Task: estimate the DFT (PBEsol) result for a sheet of SnS2.
Answer: calculated bandgap 1.54 eV

In the lab, TiO2 (anatase, I41/amd) shows a band gap of 3.2 eV.
Task: estimate the GW (G₀W₀@PBE) result for cubic TiO2 (Fm-3m, no. 225).
Answer: calculated bandgap 2.23 eV

Task: estimate the DFT-LDA result for cubic PtCuAl (F-43m, no. 216).
Answer: calculated bandgap 0.00 eV

Experimentally, Si0.5Ge0.5 (alloy, amorphous) has an optical gap of 1.45 eV (film, hydrogenated a-Si,Ge:H, about 50 at.% Ge, glow discharge, Tauc plot).
Q: What does DFT (PBE) give for zinc-blende SiGe (F-43m, no. 216)?
A: The calculated bandgap is 0.61 eV.